Calculated properties

r2SCAN run on (3-1-21)-oriented Ir3O8 surface in R-3, slab: large finished: adsorption energy of H2O calculated with the r²SCAN functional = -0.77 eV, adsorption energy of NH3 calculated with the r²SCAN functional = -1.49 eV, H2O adsorption energy minus NH3 adsorption energy with the r2SCAN meta-GGA functional = 0.72 eV
r²SCAN+rVV10 run on Pb2(BF4)F3 in R-3m finished: volume per atom = 18.1 Å³/atom
HSE06 run on Ra2Ba2O(O2)3 in P4/mmm finished: enthalpy of formation = -1.93 eV per atom
r²SCAN+rVV10 run on K19BaO(CN2)8F3 in Cm finished: G = 14 GPa, elastic modulus (E) = 38 GPa
HSE06 run on double perovskite lanthanum magnesium titanate finished: computed smallest direct band-gap energy Eg,dir = 4.94 eV
r²SCAN+rVV10 run on AlAsO4 (aluminium arsenate) in P2_1/c finished: energy separation to the next conduction band at the CBM = 2.78 eV, smallest energy separation to the next band among states near the valence band maximum = 0.54 eV, minimum eigenvalue of the hole effective-mass tensor = 1.14 mₑ, hole effective mass in the heaviest direction = 1.96 mₑ, energy separation between the VBM and the opposite-spin valence band edge = 0.00 eV, VB1–VB2 splitting at the VBM = 0.63 eV
HSE06 run on ordered Mg0.5Cd0.5S in Pna2_1 finished: computed bandgap energy = 3.37 eV
HSE06 run on MoPo2 in P63/mmc finished: computed smallest direct band-gap energy Eg,dir = 1.25 eV